Simulation summary

* Y2Au2Zn2Hg (space group C2/m): MS-PBEl (remark: doubtful: it includes the strain energy of another functional's geometry) formation energy referenced to the C2/m phases of Y2Au2Zn3 and Y2Au2Hg3 -20.98 meV per atom